Computed values

- InGaZnO$_4$ (amorphous, 6.9 surface OH per nm²), surface O atom (bonded to H and Ga, and to In of the adsorbate; 0.8 Å above the adsorbate-free surface's top heavy atom) beside intact adsorbed InCp, adsorption density 0.86 nm⁻²: r2SCAN+rVV10 (remark: one small patch, and a learned potential made the glass; the surface is metastable, as it has a lower form; partly dissociated, with a bond stretched by over 18%) oxygen–hydrogen bond length 0.96 angstrom, oxygen–gallium bond length 1.91 angstrom, surface–adsorbate O–In bond length 2.23 angstrom
- amorphous Al2O3 with 7.2 F per nm², O atom (bonded to H and C; donating an H bond to F) of intact adsorbed HCOOH, coverage 0.90 per nm²: r2SCAN+rVV10 (remark: one small patch, and a learned potential made the glass; the surface is metastable, as it has a lower form) oxygen–hydrogen bond length 1.00 angstrom, oxygen–carbon bond length 1.28 angstrom, length of the hydrogen bond donated to fluorine, measured between H and the acceptor 1.65 angstrom, z − z(top heavy atom of the adsorbate-free surface) 1.0 angstrom
- hydroxylated m-ZrO$_2$($\bar{1}$11) at a bridging OH coverage of 4.5 nm⁻², surface O atom (bonded to H and Zr; accepting an H bond from N; 0.8 Å above the adsorbate-free surface's top heavy atom) beside intact adsorbed aniline, adsorption density 0.75 nm⁻²: r2SCAN+rVV10 (remark: a bond of the surface opens) oxygen–hydrogen bond length 0.96 angstrom, oxygen–zirconium bond length 2.07 angstrom, H···A distance as acceptor A in N–H···A 1.84 angstrom
- hydroxylated wurtzite ZnO(0001) with a bridging OH density of 5.6 × 10¹⁴ cm⁻², surface O atom (bonded to H and Zn, and to Hf of the adsorbate; donating an H bond to O; 0.5 Å above the adsorbate-free surface's top heavy atom) beside the adsorbed product of the step O-H* + Hf(NMe2)4 → O-Hf(NMe2)3* + HNMe2, adsorption density 0.92 nm⁻²: r2SCAN+rVV10 (remark: the slab has an unscreened polarization field; the product may have lower forms) oxygen–hydrogen bond length 0.99 angstrom, oxygen–zinc bond length 2.00 angstrom, surface–adsorbate O–Hf bond length 2.06 angstrom, length of the hydrogen bond donated to oxygen, measured between H and the acceptor 1.73 angstrom